First-principles data

Calculations on KHSO3 (P-1, No. 2) with PBEsol (remark: doubtful) yield a hole conductivity effective mass (directional harmonic mean) of 4.320 mₑ.
With SevenNet-l3i5+D3(BJ) (machine-learned potential), we obtain for C18H15ClF3NO (P1, No. 1) a volume per atom of 10.0 Å³ per atom.
Calculations on C6H3Cl3 (C2/c, No. 15) with G0W0+BSE yield an electron–hole binding energy of the lowest direct excitonic state of 1.865 eV and an index of refraction n at a wavelength of 589 nm accounting for electron-hole attraction of 1.750.
With BEEF-vdW, we obtain for BiAlCl6 (R-3, No. 148) a modulus of rigidity (Hill average) of 18.54 GPa, a Young's modulus E in the Hill approximation of 45.28 GPa, a C11 of 48.25 GPa, a C12 of 7.84 GPa and a C13 of 19.77 GPa.
With PBEsol, we obtain for TiMnIrRu (P42/mmc) (remark: without LO-TO splitting) an ω_max(Γ) of 350 cm⁻¹.
Calculations on CaMg2Ge2 (I4/mmm, No. 139) with PBEsol (remark: without LO-TO splitting) yield an ω_max(Γ) of 294 cm⁻¹.
With HSE06, we obtain for V3PtN (Pm-3m, No. 221) (remark: without LO-TO splitting) an ω_max(Γ) of 740 cm⁻¹.
Calculations on C6H10N22O4 (P-1, No. 2) (at 1.5 GPa) with r2SCAN+D3(BJ) yield a density of 2.004 g/cc, a mean nearest-neighbour distance of 1.194 Å, a minimum distance from C to its nearest neighbors of 1.301 Å, a longest C–neighbour distance in the first coordination sphere of 1.429 Å and a (V − V_0)/V_0 of -9.412 %.